Simulation summary

W3Ni2Al4 (C222, #21) was studied in rev-vdW-DF2, where its DOS within ~0.2 eV of E_F equals 0.738 states/eV per atom.
Within PET-MAD-S 1.6 (machine-learned potential), Pb2SnTiO6 (P4mm) (+1.2% uniaxial strain along [110]) is found to have an average volume per atom of 13.3 Å³ per atom.
Cr2Si (P-3m1) (-1.6% biaxial strain in the (11-20) plane) was studied in DFT-PBE (remark: doubtful), where its DOS within ~0.2 eV of E_F equals 0.816 states/eV per atom, its degree of spin polarisation around E_F equals -24.97 %, its max. atomic spin moment m_s equals 1.406 Bohr magnetons, its E(ε) − E(0) equals 6.594 meV per atom and its average in-plane normal stress (+ tensile, − compressive) equals -5.388 GPa.
tetragonal SrZrO3 (I4/mcm) was studied in DFT-r2SCAN, where its calculated bandgap equals 4.28 eV.
Within DFT-PBEsol, HfZr2SiO8 (Cm, #8) (in the HfZr2TiO8 lattice) is found to have a calculated bandgap of 3.47 eV.
MnFe2Ni9 (P4/mmm, #123) ((001) plane strained biaxially by +0.75%) was studied in DFT-PBEsol, where its calculated bandgap equals 0.00 eV.
Zn4TeSe3 (P-43m, #215) (at p = 4 GPa) was studied in PBEsol+D3, where its calculated bandgap equals 1.08 eV.
Within MACE-MPA-0 (machine-learned potential), WGeSn (C2/m, #12) is found to have a lowest zone-center optical phonon frequency (negative if imaginary) of 83.80 cm^-1.
Ba4Mg3NiF16 (Cm) was studied in PBE+U, where its net spin moment equals 0.08 μB per atom.
Within DFT-PBEsol, Zr3Mn8Si (P3m1, #156) is found to have an a-axis length of 4.777 Å, a c of 7.930 Å, a density of 7.855 g cm⁻³, an average nearest-neighbor distance ⟨d_NN⟩ of 2.474 Å, a shortest bond length from Zr to its first coordination sphere of 2.731 Å and a d_max from Zr to its first coordination shell of 3.009 Å.
Within PET-MAD-S 1.6 (machine-learned potential), Co2Ni2PbGe (P3m1, #156) (at p = 5 GPa) is found to have an average volume per atom of 12.8 Å³ per atom.
Within DFT-r2SCAN, α-Al2O3 (R-3c) is found to have a K_0 of 256 GPa. In experiments on it, the bulk modulus is 257 GPa (corundum).